DFT results

r²SCAN+rVV10 run on FrLuTe4 (space group P4/nbm, no. 125) finished: computed Eg (direct) = 0.86 eV, computed energy gap including spin-orbit interaction = 0.19 eV, computed direct band gap with SOC = 0.81 eV
HSE06 run on RbCON4H (space group P-1, no. 2) finished: computed Eg (direct) = 5.22 eV, computed energy gap including spin-orbit interaction = 5.21 eV